Computed values

| crystal | space group | system | method | remark | result |
|---|---|---|---|---|---|
| 4-layer stack of MoSi2N4 in AbBcBbA BcCaCcB AbBcBbA BcCaCcB stacking | - | sites labeled bottom to top, uppercase for anions and lowercase for cations | LDA | not checked against measurements; the LDA lacks long-range dispersion | Eb per interface 9.08 meV/Å^2 |
| In-Ga-Zn oxide (amorphous, 4:2:3 metal atomic ratio) | - | O atom (bonded to 1 In and 2 Zn; 3.11 Å from the defect) at interstitial H (charge -1; as H on metal; nearest metals In at 1.9 Å, In at 1.9 Å, Zn at 3.5 Å, Zn at 3.5 Å and In at 3.6 Å) | r²SCAN | not checked against measurements; a learned potential made the glass; usually not the lowest form at this charge; includes a lasting rearrangement of the glass; without the cell's charged background, about 0.2 eV higher per unit of positive charge; with the core hole its sign may differ | initial-state O 1s core-level shift (CLS) from the mean O binding energy in the defect-free film -0.29 eV; initial-state contribution to the O 1s binding energy shift, referenced to the same atom with no defect present 0.16 eV |
| MoOCl3 | P21/c | - | optB88-vdW//rev-vdW-DF2 | not checked against measurements; has imaginary modes; open d shells are described poorly without a U | enthalpy of formation at 298 K, harmonic phonons, from solid Mo with O2 gas at 1 bar and Cl2 gas at 1 bar -1.370 eV atom⁻¹ |
| the gas-phase dissociation Hf(MeCp)2Me(OMe)⁻ → Hf(MeCp)2(OMe)⁻ + CH3 | - | - | ωB97M-V//ωB97X-D3(BJ) | not checked against measurements; more diffuse functions might bind the anion more; the ion is at best metastable | ΔE of dissociation at 0 K 2.49 eV |